Calculations on a surface Ru atom (bonded to 9 Ru, and to C of the adsorbate; level with the adsorbate-free surface's top heavy atom; one of 3 alike) beside the adsorbed product of the step OMe* → O* + CH3* (earlier: OMe is adsorbed alone) on clean Ru(0001) surface (at a coverage of 0.99/nm²) with r²SCAN+rVV10 (remark: the product may have lower forms) yield a Ru-Ru bond length (min) of 2.59 Å, a max. Ru-Ru bond distance of 2.75 Å and a bond length between surface Ru and adsorbate C of 2.28 Å.